* Hg₃STe₂ [#186]: DFT-r2SCAN crystal density 7.620 g/cm³, mean NN distance 2.707 Å, a 4.497 Å, length of lattice vector c 22.13 Å, average distance from the Hg site to its 4 nearest neighbors 2.762 Å
* ZrRuCoSi₂ [#119]: HISS mean atomic volume 14.1 Å³ per atom
* Ba₂MgSeO₆ [#225]: PET-OMat-S (machine-learned potential) (remark: without LO-TO splitting) maximum zone-center phonon frequency (no LO-TO splitting) 629 cm⁻¹
* Lu₂ScInO [#123]: MACE-MPA-0 (machine-learned potential) ΔE_f -1.46 eV per atom